{"formula": "Ta2Zr4Si5", "sg": "C2/m", "xc": "PBEsol", "cell volume per atom [Å3/atom]": 19}
{"formula": "Ba4Au3Zn", "sg": "Pmm2", "case": "neutral Au-on-Zn antisite, 32-atom cell, from the pure elements", "xc": "HSE06", "remark": "doubtful: it includes the strain energy of another functional's geometry", "ΔE_f [eV]": -1.1}
{"formula": "FeCoSi", "sg": "Pnma", "case": "(010) surface, 7.4 Å film", "xc": "PBEsol", "surface formation energy [J/m2]": 2.4}
{"formula": "Sn3GeS4Se4", "sg": "Pm", "case": "2D slab, 1L", "xc": "PET-OMat-S+D3(BJ) (machine-learned potential)", "cleaving energy [J/m2]": 0.3}
{"formula": "Ni2Co (001)", "sg": "I41/amd", "case": "t_film = 15.5 Å", "xc": "r²SCAN", "DOS near E_F (about ±0.2 eV) [states/eV per atom]": 0.906, "spin polarization near the Fermi level [%]": -74.23, "highest spin moment of any atom [μ_B]": 2.154}
{"formula": "YSr2AsO6", "sg": "R-3", "case": "V_Sr[0], 30 atoms per supercell", "xc": "r²SCAN", "total magnetic moment per cell [μ_B]": 2, "highest spin moment of any atom [μ_B]": 0.314}
{"formula": "Al6Cu7", "sg": "R-3m", "case": "Ag_Cu (12-fold site), 1 of 28 replaced", "xc": "r²SCAN", "remark": "doubtful", "DOS near E_F (about ±0.4 eV) [states/eV per atom]": 0.284}
{"formula": "Pt2S2SeTe", "sg": "P2/m", "case": "V_Se[0], 24 atoms per supercell", "xc": "r2SCAN+rVV10", "average nearest-neighbor outward relaxation at the defect site [angstrom]": 0.071, "maximum host-atom displacement [angstrom]": 0.207}
{"formula": "PdScY (001)", "sg": "Pnma", "case": "t_film = 16.6 Å", "xc": "MS1", "DOS near E_F (about ±0.2 eV) [states/eV per atom]": 1.175}
{"formula": "Ni2Ir", "sg": "I4/mmm", "xc": "OFR2", "cell volume per atom [Å3/atom]": 12}
{"formula": "TaIrO4", "sg": "C2/m", "case": "(100) surface, 17.8 Å film", "xc": "HSE06", "ionisation energy [eV]": 7.2}
{"formula": "GaHg2AgSe4", "sg": "I-42m", "xc": "PBEsol", "compression modulus [GPa]": 56}
{"formula": "MoTaS3Te", "sg": "Imm2", "case": "Mo_Te[0], 24-site supercell, all Δμ = 0 relative to the elemental phases", "xc": "HSE06", "remark": "doubtful: it includes the strain energy of another functional's geometry", "ΔE_f [eV]": 2.4}
{"formula": "LaBaS2F", "sg": "P4/nmm", "xc": "HSE06", "formation energy from the elements [eV atom⁻¹]": -2.8}
{"formula": "α-OsP4 (010)", "sg": "P21/c", "case": "t_film = 9.3 Å", "xc": "HISS", "ionisation energy [eV]": 6.1}
{"formula": "Al3Cu7", "sg": "C2/m", "xc": "PBEsol", "cell length a [angstrom]": 13.22, "b [angstrom]": 3.722, "cell parameter along the c axis [angstrom]": 5.117, "theoretical density [g/cm³]": 7.181, "mean NN distance [angstrom]": 2.529, "lattice parameter β (conventional cell) [°]": 105.0}